Calculated properties

We ran vdW-DF-cx on Zn2NCl in P3m1 (remark: without LO-TO splitting) and found that its highest zone-center phonon frequency is 592 cm⁻¹. We ran DFT-PBEsol on WRe in Cmmm (+2% biaxial strain in the (100) plane) (remark: doubtful: differences from other cells or methods may come from unequal k-meshes, smearings or other settings; without LO-TO splitting) and found that its highest zone-center phonon frequency is 191 cm⁻¹.